Simulation summary

PBEsol predicts that HfNbN₂ (P6̄m2, #187) has a Debye temperature (elastic) of 601.7 K.
r2SCAN predicts that NbMoN (P3m1) has a Debye temperature (elastic) of 444.0 K.
PBE gives YGaN2 (P-4m2) a Debye temperature (elastic) of 355.8 K.
LDA gives ScB2 (P6/mmm) (on the lattice of YB2) a Debye temperature (elastic) of 919.3 K. When unstrained ScB2 (P6/mmm) is measured, the Debye temperature is 550 K (calorimetric, low temperature, acoustic modes only convention, low-temperature heat capacity).